DFT results

Task: estimate the derived from perturbation theory for the dielectric response (r2SCAN) result for Ba3Zr2Se3S4 (space group I4/mmm).
Answer: largest principal refractive index 2.79 and largest principal Born charge of Zr 7.95 e

Q: What does derived from perturbation theory for the dielectric response (r2SCAN) give for MoO3·H2O (space group Cmc21)?
A: The largest principal refractive index is 2.29 and the largest principal Born charge of Mo is 9.98 e.